crystal & symmetry & method & remark & bulk modulus [GPa] & measured \\
\hline
tetragonal TaNb$_6$ & I4/mmm, tetragonal & DFT (r2SCAN) & - & 179 & - \\
tetragonal CrIrPd$_6$ & P4/mmm, tetragonal & DFT (r2SCAN) & doubtful & 190 & - \\
LuI3O9 & P21/c & DFT (r2SCAN) & - & 27 & - \\
NbPt & Pmma & PET-OMAD-S (machine-learned potential) & - & 225 & - \\
CuHg2InSe4 & Cm & PET-OMAD-S (machine-learned potential) & - & 52 & - \\
monoclinic InAsS$_2$ & C2/m, monoclinic & PET-OMat-S (machine-learned potential) & - & 32 & - \\
SrNiF4 & Cmcm & MACE-MPA-0 (machine-learned potential) & - & 63 & - \\
cubic Ba$_2$NiO$_4$ & Fd$\bar{3}$m, cubic & SevenNet-l3i5 (machine-learned potential) & - & 78 & - \\
cubic Zr$_3$Mo$_5$ & Im$\bar{3}$m, cubic & DFT (r2SCAN) & - & 179 & - \\
trigonal InGaWO$_6$ & P$\bar{3}$1c, trigonal & DFT (PBEsol) & - & 171 & - \\
Y6Al2CN & P4/mmm & SevenNet-0 (machine-learned potential) & - & 73 & - \\
monoclinic Ga$_2$Al$_2$NP$_3$ & Cm, monoclinic & DFT (PBEsol) & - & 101 & - \\
orthorhombic YCo$_2$B$_2$ & Fddd, orthorhombic & MACE-MPA-0 (machine-learned potential) & - & 162 & - \\
rhombohedral CsBiSe$_2$ & R3m, rhombohedral & PET-MAD-S 1.6 (machine-learned potential) & - & 32 & - \\
Ta7Mo & P4/mmm & EAM (force field) & - & 198 & - \\
hexagonal nickel diselenide (NiSe$_2$) & P6$_3$mc, hexagonal & rVV10 & - & 56 & - \\
Ag2CdSnSTe3 & Cc & PET-OMat-S (machine-learned potential) & - & 38 & - \\
Pb2Cd3Se3Te2 & R3m & SevenNet-0 (machine-learned potential) & - & 33 & - \\
orthorhombic BaAgGa$_2$ & Cmcm, orthorhombic & PET-OMAD-S (machine-learned potential) & - & 43 & - \\
hexagonal HfNi$_7$ & P$\bar{6}$m2, hexagonal & MACE-MPA-0 (machine-learned potential) & - & 181 & - \\
tetragonal Li$_4$IrO$_4$ & I4/m, tetragonal & DFT (r2SCAN) & not the ground state & 66 & - \\
ZrAlNi6 & P4/mmm & DFT (r2SCAN) & - & 194 & - \\
cubic nitrogen(IV) oxide & - & BEEF-vdW & - & 11 & NO2 (ionic nitrosonium nitrate): bulk modulus 45 GPa (zero-pressure value from equation of state) \\
Sr4ZnCdSn4O2S12 & P-4 & hybrid DFT (HSE06) & - & 41 & - \\